DFT results

## nitrogen vacancy near the SiO$_{2}$/GaN(1$\bar{1}$00) interface, 0.5 Å from interface 1 on the GaN side
TASK results
remark: one site in one model; a metastable level in HSE06; the defect moves or rebonds away from this site; includes a wider rearrangement of the stack; the same calculation in HSE06 missed its lab check
transition level above valence band of GaN (+3/+2): 1.64 eV